Calculated properties

Within HSE06 with spin–orbit coupling, mobile holes (h⁺) in Bi$_{3}$GaO$_{6}$ in Cmc2$_{1}$ is found to have a Seebeck coefficient at 600 K (doping 1e+18 per cm³) of 790 μV/K, a Seebeck coefficient at 600 K (doping 1e+19 per cm³) of 592 μV/K, a Seebeck coefficient at 600 K (doping 1e+20 per cm³) of 395 μV/K and a Seebeck coefficient at 600 K (doping 1e+21 per cm³) of 207 μV/K. Electron transport in hexagonal yttrium sesquioxide in P$\bar{3}$m1 was studied in HSE06 with spin–orbit coupling, where its Seebeck coefficient at 600 K (doping 1e+18 per cm³) equals -625 μV/K, its Seebeck coefficient at 600 K (doping 1e+19 per cm³) equals -428 μV/K, its Seebeck coefficient at 600 K (doping 1e+20 per cm³) equals -239 μV/K and its Seebeck coefficient at 600 K (doping 1e+21 per cm³) equals -119 μV/K.